Simulation summary

Within transition-state theory on HSE06-D3(BJ)//r2SCAN+rVV10, the reaction Si-H* + AlMe2(OiPr) → Si-AlMe(OiPr)* + CH4 (ligand exchange on a hydrogen-ended surface) on Si(111) with all top-layer Si atoms singly H-terminated (simulation box cross-sectional area: 1.15 nm2) (remark: not checked against measurements) is found to have a log10 of the rate constant of crossing the barrier in s⁻¹ (from the adsorbed state, 100 °C) of -4.2, a log10 of the rate constant of crossing the barrier in s⁻¹ (from the adsorbed state, 200 °C) of -0.9, a log10 of the rate constant of crossing the barrier in s⁻¹ (from the adsorbed state, 300 °C) of 1.3 and a log10 of the rate constant of crossing the barrier in s⁻¹ (from the adsorbed state, 400 °C) of 2.8.
The etch step (*O)3SiF + HF(g) + H2O(g) → (*O)2SiF2 + *OH + H2O(g) (HF breaking the Si-O back bond, with H2O as the proton's relay) on amorphous SiO2 (4.1 OH/nm²) (one Si at the site coordinated before the step to F at 1.59 Å and O at 1.60, 1.62 and 1.63 Å, 1.45 nm² simulation cell) was studied in transition-state theory on r2SCAN+rVV10 (remark: this method missed its lab check on barriers; a higher saddle may lie on the way; one patch of a glass that a learned potential made; one site of one small amorphous model; the reference surface relaxed to a lower form; the surface is metastable, as it has a lower form), where its log10 of the rate constant of crossing the barrier in s⁻¹ (from the adsorbed state, 25 °C) equals 1.4, its log10 of the rate constant of crossing the barrier in s⁻¹ (from the adsorbed state, 250 °C) equals 5.7 and its log10 of the rate constant of crossing the barrier in s⁻¹ (from the adsorbed state, 600 °C) equals 7.9.
The reaction SiH3* → SiH* + H2(g) (elimination from an adsorbed fragment; the group's H leaves with one of its own H atoms) at the two atoms of one dimer (Ge-SiH3 and Ge-H) on otherwise hydrogen-terminated Si(001) 2x1 surface (slab model with a 2.36 nm² lateral cell) was studied in transition-state theory on HSE06-D3(BJ)//r2SCAN+rVV10 (remark: not checked against measurements), where its log10 of the rate constant of crossing the barrier in s⁻¹ (400 °C) equals -2.6, its log10 of the rate constant of crossing the barrier in s⁻¹ (600 °C) equals 1.1, its log10 of the rate constant of crossing the barrier in s⁻¹ (800 °C) equals 3.4 and its log10 of the rate constant of crossing the barrier in s⁻¹ (1000 °C) equals 5.0.
The etch step (*N)2SiF2 + HF(g) + MeOH(g) → (*N)SiF3 + *NH + CH3OH(g) (HF breaking the Si-N back bond, with MeOH as the proton's relay; once the site has reacted with 1 HF; the site also has a dative bond to *NH2) on β-Si3N4(0001) with 6.0 × 10¹⁴ NH2/cm² and 6.0 × 10¹⁴ NH/cm² (simulation box with 1.50 nm² in-plane area) was studied in transition-state theory on HSE06-D3(BJ)//r2SCAN+rVV10 (remark: r2SCAN+rVV10 missed its lab check on barriers; a lower adsorbed state, with the proton already passed, may exist; a lower path may exist), where its log10 of the rate constant of crossing the barrier in s⁻¹ (from the adsorbed state, 25 °C) equals -9.3, its log10 of the rate constant of crossing the barrier in s⁻¹ (from the adsorbed state, 250 °C) equals -0.4 and its log10 of the rate constant of crossing the barrier in s⁻¹ (from the adsorbed state, 600 °C) equals 4.4.